First-principles data

We ran r2SCAN+rVV10 shifted to the HSE06 gap on Cs3KSe2 [P-4m2] and found that its theoretical blueshift of the absorption onset from the bandgap is 0.64 eV, its threshold energy for direct absorption of 10 per micrometer is 3.62 eV, its 589 nm absorption coefficient due to k-conserving transitions is 0.00 per μm and its theoretical maximum power conversion efficiency of a 0.5 μm thick solar cell from direct absorption is 2.1 %.

We ran r2SCAN+rVV10 shifted to the HSE06 gap on AgBaCuSe2 [Cmme] and found that its theoretical blueshift of the absorption onset from the bandgap is 0.45 eV, its threshold energy for direct absorption of 10 per micrometer is 2.71 eV, its 589 nm absorption coefficient due to k-conserving transitions is 0.00 per μm and its theoretical maximum power conversion efficiency of a 0.5 μm thick solar cell from direct absorption is 12.7 %.